Crystal & Symmetry & System & Method & Remark & Result \\
\hline
otherwise pristine 2×1-reconstructed silicon (001) surface & - & band of the Si-H stretch of SiH bonded to three Si (one mode per cell) at the reacting site before the step H* + Cl* → HCl(g) (at neighbouring atoms of two dimers in one row (Si-H and Ge-Cl)), 2.4 nm² per periodic cell & r²SCAN+rVV10 & - & harmonic wavenumber 2177 cm^-1; anharmonic wavenumber estimated from a Morse potential 2097 cm^-1; harmonic frequency with H replaced by D 1566 cm^-1 \\
monoclinic HfO2 & P21/c & boron interstitial (B_i), charge -1, C1 symmetry, local vibrational mode: the only one, mainly a stretch of O-B & RPBE at r²SCAN's lattice & its lab check passed, but had no case like this & harmonic wavenumber 1058 cm^-1 \\
amorphous Al2O3 surface model (OH coverage = 7.2 nm⁻²) & - & band of the rock of CH3 bonded to Si (mixed with the antisymmetric Si-C stretch of CH3 bonded to Si; the lower in wavenumber of 2 such; 2 modes per cell) at the reacting site after the step O-H* + SiMe3(NMe2) → O-SiMe3* + HNMe2, 1.1 nm² per periodic cell & rev-vdW-DF2 & such values missed their lab check in r2SCAN+rVV10; one small patch, and a learned potential made the glass; the product may have lower forms & harmonic freq. (intensity-weighted avg.) 738 cm^-1 \\
low-cristobalite SiO2(101) (single-silanol coverage: 4.9 nm⁻²) & - & loss peak (mostly the O-H stretch of OH bonded to Hf; the higher in wavenumber of 2 such) in the infrared difference spectrum (after less before, reacting groups only, field normal to the surface, 20 cm-1 line width) of the step Hf-O-H* + HfCl4 → Hf-O-HfCl3* + HCl (earlier: HfCl4 binds at O-H and loses Cl as HCl, then H2O replaces the grafted group's Cl with OH, releasing HCl (three times)), 1.6 nm² per periodic cell & r²SCAN+rVV10 & such values missed their lab check in r2SCAN+rVV10; the product may have lower forms & harmonic wavenumber 3928 cm^-1 \\
β-Si3N4 & - & hydrogen-carbon pair (H_i–C_Si), charge -1, Cs symmetry, local vibrational mode: the 3rd highest of 4 found about its light atoms, a bend or wag of H across its bond to C & HSE06 at r²SCAN's lattice & the defect has a further local mode, which wasn't calculated & harmonic wavenumber 1422 cm^-1 \\
clean GaN(0001)-2×2 with Ga adatoms & - & band of the wag of H bonded to two Ga (mixed with the bend of GaH bonded to three N; one mode per cell) at the reacting site after the step H2(g) → H* + H* (at an adatom and the nearest rest atom (bare Ga and bare Ga)), 1.0 nm² cell & r²SCAN+rVV10 & the product may have lower forms; less sure, as it couples to atoms that were held & harmonic wavenumber 607 cm^-1; harmonic frequency with H replaced by D 430 cm^-1 \\